Computed values

Q: What does r2SCAN meta-GGA give for Fe5CoPd2Ni2 intermetallic (P4/mmm, no. 123) (+2% biaxial strain in the (001) plane)?
A: The magnetization M is 1.96 Bohr magnetons per atom.

Q: What does PET-OMat-S (machine-learned potential) give for Sr2CaMgCl8 (strontium calcium magnesium chloride) (Cmmm, no. 65)?
A: The relative energy vs. Immm ordering is -2.175 meV atom⁻¹.

Q: What does DFT-LDA give for ZnAs2Te (R3m, no. 160) (+1% biaxial strain in the (0001) plane, other dimensions held)?
A: The harmonic mean of the directional hole effective masses is 0.236 m0, the strain energy Es is 2.031 meV atom⁻¹ and the average in-plane normal stress (+ tensile, − compressive) is 1.294 GPa.

Q: What does DFT (PBEsol) give for In7GaAs4Sb4 (Pm)?
A: The calculated bandgap is 0.00 eV.